Computed values

Formula, Case, Theory, Remark, Isotropic hyperfine coupling A_iso of the ⁷³Ge nucleus [MHz], Uniaxial part (A∥ − A_iso)/2 of the Ge-73 hyperfine tensor [MHz]
Ge, "substitutional cobalt impurity, at the measured lattice, charge -2, spin 3/2, about Td symmetry, nucleus: Ge with 4 Ge at 2.44 to 2.46 Å, 10.11 Å from the atom with the most spin, mean of 12 alike", HSE, the isotropic part lacks core polarization, -0.86, -0.04